DFT results

Formula; Space group; Theory; Result
Sr₂Ir₃PdSi₄; P4̄m2, No. 115; DFT (r2SCAN); "interband ε2 (0.5 eV) 78; interband ε2 (0.75 eV) 57; interband ε2 (1 eV) 44; interband ε2 (1.25 eV) 37; interband ε2 (1.5 eV) 24; interband ε2 (2 eV) 9.9"
Pd₄CuZn₅; P4/mmm, No. 123; DFT (r2SCAN); "interband ε2 (0.5 eV) 66; interband ε2 (0.75 eV) 34; interband ε2 (1 eV) 22; interband ε2 (1.25 eV) 15; interband ε2 (1.5 eV) 11; interband ε2 (2 eV) 7.9"
NdIrGe₂; Immm, No. 71; DFT (r2SCAN); "interband ε2 (3 eV) 14; interband ε2 (5 eV) 11"
Sr₂SnGeN; P2₁/m, No. 11; r²SCAN+rVV10; "interband ε2 (3 eV) 10; interband ε2 (5 eV) 7.9"